Calculated properties

Within r²SCAN, Ag2GeO3 (Pmmn) (remark: doubtful) is found to have a density of states within about 0.4 eV of the Fermi level of 0.060 states/eV per atom.
A (10-10)-oriented surface of NiAs-type SnCu (10.9 Å slab) was studied in PBE, where its work function equals 4.33 eV.